An In atom (bonded to 5 O; 3.78 Å from the defect) at interstitial H (charge +1; as a hydroxyl; nearest metals Zn at 2.4 Å, Ga at 2.5 Å, In at 2.7 Å, Zn at 2.8 Å and Zn at 2.9 Å) in amorphous In-Ga-Zn oxide (In:Ga:Zn = 1:2:1) was studied in LAK on r2SCAN geometries (remark: such values missed their lab check, which had only other elements; a learned potential made the glass), where its quadrupole coupling C_Q of ¹¹⁵In equals 294 MHz.
the reaction TiCpCl3* + H* → TiCpCl2* + HCl* on Si-terminated C54-TiSi2(111) precovered with 13.9 H per nm² (1.36 nm² surface supercell) was studied in harmonic transition-state theory on RPBE//rev-vdW-DF2 (remark: the surface itself rearranges; may include a further rebuilding of the surface; may be too fast, as any rise to the separated fragments isn't counted), where its log10 of the forward rate constant in s⁻¹ (200 °C, per site at unit coverages) equals -2.8, its log10 of the forward rate constant in s⁻¹ (300 °C, per site at unit coverages) equals 0.0 and its log10 of the forward rate constant in s⁻¹ (400 °C, per site at unit coverages) equals 2.0.
The band of the in-plane vibration of H bonded to three Co (2 modes per cell) at the reacting site after the step aniline → NHPh* + H* (aniline dissociates at a bond to H) on clean Co(0001) surface (0.8 nm² supercell) was studied in r2SCAN+rVV10 (remark: such values missed their lab check in r2SCAN+rVV10; the product may have lower forms), where its harmonic wavenumber of the band's lowest mode equals 852 cm-1 and its harmonic wavenumber of the band's highest mode equals 870 cm-1.
the Si_2Ge≡Ge• dangling bond with added F, near the SiO$_{2}$/relaxed Si$_{0.5}$Ge$_{0.5}$(001) interface (0.5 Å deep in Si$_{0.5}$Ge$_{0.5}$, measured from interface 2) was studied in r2SCAN (remark: one site in one model; the site was built around H, so may be tight; a lower structure may be missing; not checked against measurements), where its binding energy (positive if bound) relative to interstitial F 8.8 Å into the Si0.5Ge0.5 (Fermi level at the VBM of Si0.5Ge0.5) equals 1.76 eV, its binding energy (positive if bound) relative to interstitial F 8.8 Å into the Si0.5Ge0.5 (Fermi level at mid-gap of Si0.5Ge0.5) equals 1.67 eV and its binding energy (positive if bound) relative to interstitial F 8.8 Å into the Si0.5Ge0.5 (Fermi level at the CBM of Si0.5Ge0.5) equals 1.08 eV.